Simulation summary

We ran DFT (PBEsol) on Bi$_{2}$WO$_{6}$ (bismuth tungstate) in Aea2 (under 2 GPa) and found that its lowest q = 0 optical phonon frequency ν$_{opt}$ (minus sign if imaginary) is -70.87 cm⁻¹, its ⟨ε$_{∞}$⟩ is 6.518 and its direction-averaged n(0) is 2.553.
We ran PBEsol+D3(BJ) on Be$_{2}$SeS in Imma (remark: doubtful: it includes the strain energy of another functional's geometry) and found that its mixing enthalpy with respect to P4/nmm BeSe and P4/nmm BeS is 1.830 meV per atom.